First-principles data

* LaAuSi in #194, neutral V_Si, 24-site supercell: r²SCAN electronic DOS in a window of about ±0.4 eV centered on the Fermi energy 0.553 states/eV per atom
* Zn4STe3 in Amm2, Se substituting for Te (site 1 of 2), 1 in 12: r²SCAN+SOC (remark: doubtful: it includes the strain energy of another functional's geometry) ΔE_sub -0.57 eV
* VRh8 in #139: HSEsol electronic DOS in a window of about ±0.2 eV centered on the Fermi energy 0.729 states/eV per atom
* TiNiCu2 in P21/m, (010) surface, 5.6 Å film: LDA (remark: doubtful: it includes the strain energy of another functional's geometry) E_surf 2.24 J m-2
* Cd3SSeTe in #44: WC calculated band gap 0.36 eV
* Li2HgBr4 in #111, neutral V_Li, 28-atom simulation cell, with respect to the elemental phases: GGA-PBEsol ΔEf 4.10 eV
* Nb2RhS6 in C2/m, sheet, 2 layers: WC calculated band gap 0.00 eV
* MgNi2Ga, (110) surface slab, around 8 angstroms thick, outermost gallium swapped out for aluminum: r²SCAN (remark: doubtful) electronic DOS in a window of about ±0.2 eV centered on the Fermi energy 0.462 states/eV per atom
* Cd2HgTe3 in #9: r²SCAN+D3(BJ) cell volume per atom 34.7 Å^3/atom
* Cs3ReO4 in #44: GGA-PBEsol calculated widest band gap in the vicinity of the Fermi level 1.837 eV, calculated HOMO-LUMO gap 1.671 eV
* Pt2Al3 in #164, Zn_Al (11-fold site), site fraction 1/27: rev-vdW-DF2 (remark: doubtful: it includes the strain energy of another functional's geometry) ΔE_sub 0.80 eV
* NbRu2Al in #225, As_Al, site fraction 1/8: r²SCAN ΔE_sub 2.53 eV